HfZr2N3(001) slab [I4/mmm], 6.9 Å film | GGA-PBE | density of states within about 0.2 eV of the Fermi energy 0.352 states/eV per atom
PtNiSi2(010) slab [Pmn2_1], 10.8 Å film | WC | density of states within about 0.2 eV of the Fermi energy 0.345 states/eV per atom
RhCo2(010) slab [Immm], 3.6 Å film | DFT-LDA | density of states within about 0.2 eV of the Fermi energy 1.803 states/eV per atom | spin polarization around the Fermi energy -50.56 % | max. atomic spin moment ms 1.851 Bohr magnetons
ZrN [P63/mmc], (10-10) surface, 11.1 Å film | rev-vdW-DF2 | density of states within about 0.2 eV of the Fermi energy 0.394 states/eV per atom
L12 PdCu3(111) slab [Pm-3m], 8.6 Å film | PW91 | density of states within about 0.2 eV of the Fermi energy 0.334 states/eV per atom
C49 TiSi2 [Cmcm] | GGA-PBE | density of states within about 0.2 eV of the Fermi energy 0.265 states/eV per atom
TaNiAl2(100) slab [I-4m2], 3.8 Å film | GGA-PBE (remark: doubtful) | density of states within about 0.2 eV of the Fermi energy 0.535 states/eV per atom
CrPAs(100) slab [C2/m], 7.3 Å film | r²SCAN (remark: doubtful) | density of states within about 0.2 eV of the Fermi energy 0.638 states/eV per atom
ZrCuSi2(100) slab [P4/nmm], 3.7 Å film | r²SCAN | density of states within about 0.2 eV of the Fermi energy 0.623 states/eV per atom
CrTaO4(010) slab [Cmmm], 13.1 Å film | GGA-PBE | density of states within about 0.2 eV of the Fermi energy 0.106 states/eV per atom | spin polarization around the Fermi energy 99.84 % | max. atomic spin moment ms 2.815 Bohr magnetons
Hf4ZnSi [I422] | GGA-PBE | density of states within about 0.2 eV of the Fermi energy 1.028 states/eV per atom
Ir, (111)-oriented slab, about 11 Å thick | PW91 | density of states within about 0.2 eV of the Fermi energy 1.131 states/eV per atom
TiZrNTe2 [R3m], ultrathin sheet, 3 layers | optB88-vdW | density of states within about 0.2 eV of the Fermi energy 0.408 states/eV per atom
rutile VO2(100) slab [P4_2/mnm], 9.1 Å film | PW91 | density of states within about 0.2 eV of the Fermi energy 0.377 states/eV per atom | spin polarization around the Fermi energy 99.35 % | max. atomic spin moment ms 1.341 Bohr magnetons
RuCoGaAl [P4mm] | RPBE | density of states within about 0.2 eV of the Fermi energy 0.596 states/eV per atom | Fermi-surface average of vF 3.576 10⁵ m/s
hcp Ru(10-10) slab, 9.3 Å film | PBE+rVV10L | density of states within about 0.2 eV of the Fermi energy 1.285 states/eV per atom